aqueous conversion of [B(H2PO4)(OH)2] (trigonal planar, singlet, ligand bound by 1 phosphoryl O, protonated at phosphoryl O ×2) to [B(H2PO4)(OH)2(H2O)] (tetrahedral, singlet, ligand bound by 1 phosphoryl O, protonated at phosphoryl O ×2), balanced by liquid water; ligand, in any protonation state: phosphate; r2SCAN-D4/SMD//B3LYP-D4 with no outer waters (remark: not checked against measurements); standard Gibbs energy change at 25 °C: 22.9 kJ/mol
aqueous conversion of [Zn(C6H4O2)(OH)(H2O)]⁻ (distorted tetrahedral, singlet, ligand bound by 2 phenolic O) to [Zn(C6H4O2)(OH)(H2O)2]⁻ (trigonal bipyramidal, singlet, ligand bound by 2 phenolic O), balanced by liquid water; ligand, in any protonation state: catecholate; r2SCAN-D4/SMD//B3LYP-D4 with no outer waters (remark: not checked against measurements); standard Gibbs energy change at 25 °C: 8.8 kJ/mol
aqueous conversion of [In(CHN4)(H2O)5]²⁺ (octahedral, singlet, ligand bound by 1 ring N) to [In(CHN4)(H2O)6]²⁺ (pentagonal bipyramidal, singlet, ligand bound by 1 ring N), balanced by liquid water; ligand, in any protonation state: tetrazolate; LC-ωPBE-D3(BJ)/SMD//B3LYP-D4 with no outer waters (remark: not checked against measurements); standard Gibbs energy change at 25 °C: 18.4 kJ/mol
aqueous conversion of [Ce(NH2OH)(H2O)7]³⁺ (dodecahedral, doublet, ligand bound by 1 O on N, protonated at amine N) to [Ce(NH2OH)(H2O)6]³⁺ (capped trigonal prismatic, doublet, ligand bound by 1 O on N, protonated at amine N), balanced by liquid water; ligand, in any protonation state: hydroxylamine; LC-ωPBE-D3(BJ)/SMD//B3LYP-D4 with no outer waters (remark: not checked against measurements); standard Gibbs energy change at 25 °C: -1.8 kJ/mol